Simulation summary

Compound  System  Method  Remark  Result
an isolated pair of neutral Re and Pt atoms  lowest electronic state found, relative to the separate atoms  scalar-relativistic PBE0  not checked against measurements; lacks spin-orbit coupling, which matters here  interaction energy at a separation of 1.8 Å 2.739 eV; interaction energy at a separation of 2 Å -1.791 eV; interaction energy at a separation of 2.2 Å -3.107 eV
isolated neutral Kr–Bi diatomic system  ΔE = E_pair − ΣE_atom, lowest electronic state identified  scalar-relativistic MP2  not checked against measurements; lacks spin-orbit coupling, which matters here  interaction energy at a separation of 1.1 Å 186.1 eV; interaction energy at a separation of 1.2 Å 126.2 eV; interaction energy at a separation of 1.3 Å 87.12 eV; interaction energy at a separation of 1.4 Å 60.83 eV; interaction energy at a separation of 1.5 Å 42.75 eV; interaction energy at a separation of 1.6 Å 30.19 eV
isolated neutral Mn–Tl diatomic system  ΔE = E_pair − ΣE_atom, lowest electronic state identified  scalar-relativistic LDA  not checked against measurements; lacks spin-orbit coupling, which matters here  interaction energy at a separation of 1.6 Å 13.92 eV; interaction energy at a separation of 1.8 Å 4.871 eV; interaction energy at a separation of 2 Å 1.063 eV; interaction energy at a separation of 2.2 Å -0.518 eV; interaction energy at a separation of 2.4 Å -1.305 eV; interaction energy at a separation of 2.6 Å -1.563 eV
isolated neutral Li–Hf diatomic system  ΔE = E_pair − ΣE_atom, lowest electronic state identified  scalar-relativistic LDA  not checked against measurements; lacks spin-orbit coupling, which matters here  interaction energy at a separation of 2.2 Å -0.649 eV; interaction energy at a separation of 2.4 Å -0.948 eV
isolated neutral Sc–Au diatomic system  ΔE = E_pair − ΣE_atom, lowest electronic state identified  scalar-relativistic PBE0  not checked against measurements  interaction energy at a separation of 0.7 Å 706.5 eV; interaction energy at a separation of 0.8 Å 413.1 eV; interaction energy at a separation of 0.9 Å 249.5 eV; interaction energy at a separation of 1 Å 154.9 eV; interaction energy at a separation of 1.1 Å 97.65 eV; interaction energy at a separation of 1.2 Å 62.03 eV
isolated neutral Li–Os diatomic system  ΔE = E_pair − ΣE_atom, lowest electronic state identified  scalar-relativistic Hartree-Fock  not checked against measurements  interaction energy at a separation of 0.125 Å 9476.5 eV; interaction energy at a separation of 0.15 Å 6741.4 eV; interaction energy at a separation of 0.2 Å 3719.0 eV; interaction energy at a separation of 0.25 Å 2261.5 eV; interaction energy at a separation of 0.3 Å 1481.1 eV; interaction energy at a separation of 0.35 Å 1015.0 eV
isolated neutral Al–Zr diatomic system  ΔE = E_pair − ΣE_atom, lowest electronic state identified  scalar-relativistic LDA  not checked against measurements  interaction energy at a separation of 1.8 Å 1.787 eV; interaction energy at a separation of 2 Å -0.624 eV; interaction energy at a separation of 2.2 Å -1.752 eV; interaction energy at a separation of 2.4 Å -2.472 eV
isolated neutral K–Sn diatomic system  ΔE = E_pair − ΣE_atom, lowest electronic state identified  scalar-relativistic LDA  not checked against measurements  interaction energy at a separation of 1.2 Å 72.53 eV; interaction energy at a separation of 1.3 Å 49.82 eV; interaction energy at a separation of 1.4 Å 34.15 eV; interaction energy at a separation of 1.5 Å 23.40 eV; interaction energy at a separation of 1.6 Å 16.05 eV; interaction energy at a separation of 1.8 Å 7.554 eV
an isolated pair of neutral Si and Tc atoms  lowest electronic state found, relative to the separate atoms  scalar-relativistic r2SCAN  not checked against measurements  interaction energy at a separation of 0.5 Å 1140.6 eV; interaction energy at a separation of 0.6 Å 647.7 eV; interaction energy at a separation of 0.7 Å 396.7 eV; interaction energy at a separation of 0.8 Å 251.5 eV
isolated neutral Nb–Cs diatomic system  ΔE = E_pair − ΣE_atom, lowest electronic state identified  scalar-relativistic ωB97M-V  not checked against measurements  interaction energy at a separation of 0.35 Å 8588.0 eV; interaction energy at a separation of 0.4 Å 5909.1 eV; interaction energy at a separation of 0.45 Å 4253.8 eV; interaction energy at a separation of 0.5 Å 3165.6 eV; interaction energy at a separation of 0.6 Å 1820.6 eV; interaction energy at a separation of 0.7 Å 1061.0 eV
an isolated pair of neutral Li and Ne atoms  lowest electronic state found, relative to the separate atoms  scalar-relativistic ωB97M-V  not checked against measurements  interaction energy at a separation of 1.2 Å 3.483 eV; interaction energy at a separation of 1.3 Å 2.144 eV; interaction energy at a separation of 1.4 Å 1.349 eV; interaction energy at a separation of 1.5 Å 0.879 eV; interaction energy at a separation of 1.6 Å 0.600 eV; interaction energy at a separation of 1.8 Å 0.334 eV
isolated neutral Co–Te diatomic system  ΔE = E_pair − ΣE_atom, lowest electronic state identified  scalar-relativistic MP2  not checked against measurements  interaction energy at a separation of 1.4 Å 23.42 eV; interaction energy at a separation of 1.5 Å 13.94 eV; interaction energy at a separation of 1.6 Å 8.040 eV; interaction energy at a separation of 1.8 Å 1.991 eV
isolated neutral Mg–Cs diatomic system  ΔE = E_pair − ΣE_atom, lowest electronic state identified  scalar-relativistic PBE0  not checked against measurements  interaction energy at a separation of 3 Å 0.687 eV; interaction energy at a separation of 3.25 Å 0.293 eV; interaction energy at a separation of 3.5 Å 0.057 eV; interaction energy at a separation of 3.75 Å -0.069 eV
isolated neutral Mg–Ar diatomic system  ΔE = E_pair − ΣE_atom, lowest electronic state identified  scalar-relativistic PBE0  not checked against measurements  interaction energy at a separation of 2.6 Å 0.505 eV; interaction energy at a separation of 2.8 Å 0.316 eV; interaction energy at a separation of 3 Å 0.193 eV; interaction energy at a separation of 3.25 Å 0.098 eV; interaction energy at a separation of 3.5 Å 0.045 eV; interaction energy at a separation of 3.75 Å 0.017 eV
isolated neutral As–Ba diatomic system  ΔE = E_pair − ΣE_atom, lowest electronic state identified  scalar-relativistic PBE0  not checked against measurements  interaction energy at a separation of 0.3 Å 10703.5 eV; interaction energy at a separation of 0.35 Å 7274.4 eV; interaction energy at a separation of 0.4 Å 5031.3 eV; interaction energy at a separation of 0.45 Å 3543.2 eV; interaction energy at a separation of 0.5 Å 2583.7 eV; interaction energy at a separation of 0.6 Å 1473.7 eV
an isolated pair of neutral Zr and I atoms  lowest electronic state found, relative to the separate atoms  scalar-relativistic ωB97M-V  not checked against measurements  interaction energy at a separation of 0.8 Å 621.7 eV; interaction energy at a separation of 0.9 Å 395.4 eV; interaction energy at a separation of 1 Å 262.9 eV; interaction energy at a separation of 1.1 Å 179.0 eV; interaction energy at a separation of 1.2 Å 123.2 eV; interaction energy at a separation of 1.3 Å 85.42 eV